DFT results

| compound | space group | case | functional | remark | result |
|---|---|---|---|---|---|
| Na2ZnGeO4 | Pc | N substituting for O (site 1 of 4), 1 in 16 | r²SCAN-L | - | cell spin magnetic moment 1 μB; maximum site-projected spin moment 0.582 μB |
| Hf2InN | P63/mmc, No. 194 | - | PBEsol | - | electronic DOS in a window of about ±0.4 eV centered on the Fermi energy 0.342 states/eV per atom |
| Mg3Pd12Ag | P4/mmm, No. 123 | neutral hydrogen in an interstitial position, 32-atom cell, chemical potentials of the pure elements | r²SCAN+D3(BJ)-ATM | - | formation energy E_f -0.31 eV |
| MgCd3Zn2S6 | Cm | - | HSE06 | - | unit cell dimension a 21.00 angstrom; lattice constant b 4.018 angstrom; c lattice constant 6.568 angstrom; volumetric mass density 4.104 g/cc; mean nearest-neighbour (NN) spacing 2.415 angstrom; conventional-cell β 90.00 ° |
| Yb2Co3NiSi4 | C222, No. 21 | - | MACE-MPA-0 (machine-learned potential) | - | Voigt–Reuss–Hill shear modulus 64.25 GPa; E_VRH 162.4 GPa; highest Gamma-point phonon wavenumber of the calculated cell 370.7 1/cm; energy of mixing ΔE_mix (reference states: YbNi2Si2 and YbCo2Si2, both in space group I4/mmm) -1.480 meV/atom; ν_H 0.264; longitudinal sound speed in the polycrystalline material 5.088 km/s |
| L12 Pt3Al | - | palladium atom occupying an aluminum lattice site, 6.25% Pd-doped | r²SCAN | - | unit cell dimension a 3.893 angstrom; avg. dopant–NN distance (12 neighbors) 2.788 angstrom; per-atom volume change ΔV/V_0 0.267 % |
| ordered Ba0.2Ca0.8Te | C2/m, No. 12 | - | PBEsol | - | volume 33.3 Å3/atom |
| rocksaline MgMoN2 | - | tellurium atom occupying a magnesium lattice site, 1/8 substitution | PET-OMAD-S+D3(BJ) (machine-learned potential) | - | ΔE_sub 7.64 eV |
| Sc3NiAl5(10-10) slab | P-62m, No. 189 | film thickness 17.3 Å | HSE06 | - | electron work function 3.89 eV |
| B8PAs6Sb | Cm, No. 8 | - | r²SCAN | - | unit cell dimension a 14.85 angstrom; lattice constant b 3.402 angstrom; c lattice constant 11.28 angstrom |
| ZrSHBr | R3m, No. 160 | isolated sheet, 2L | r²SCAN+D3(BJ) | doubtful | CBM depth below vacuum 6.11 eV |
| Cr3Mn4 | I4/mmm, No. 139 | - | LDA | - | calculated band-gap energy 0.00 eV |
| YScIr6B | F-43m, No. 216 | - | PBEsol | - | volume 14.6 Å3/atom |
| CaRh2Al2(100) slab | P4/nmm, No. 129 | film thickness 6.4 Å | r²SCAN | - | electron work function 4.01 eV |
| Sr2MgIn7 | P-4m2 | Sn substituting for In (site 2 of 5), 1 in 28 | r²SCAN | - | unit cell dimension a 4.808 angstrom; c lattice constant 12.40 angstrom; avg. dopant–NN distance (4 neighbors) 2.984 angstrom; per-atom volume change ΔV/V_0 0.172 % |
| PtSnS | Pca21 | (100) surface, 15.3 Å film | MS0 | - | ionization energy 4.77 eV |